First-principles data

With Boltzmann transport at a constant relaxation time (r²SCAN's bands fitted to HSE06's, with spin-orbit coupling), we obtain for zinc-blende InSb [F-43m] a best-to-worst-axis S²σ ratio at 300 K, at the electron concentration that maximises the best-axis S²σ of 1.0, a ratio of the maximum p-type power factor along the best axis to the worst-axis power factor at the same carrier concentration and 300 K of 1.0 and a N_v*K* for holes (p = 10²⁰ cm⁻³, T = 300 K) of 1.6.